Simulation summary

W2TeSe3 (P3m1)
functional: optB86b-vdW
energy of mixing from WTe2 and WSe2 in the P63/mmc structure: 22.01 meV/atom